Formula, Space group, Functional, B_0 [GPa]
La₂Ru₃Fe, #166, GGA-PBEsol, 145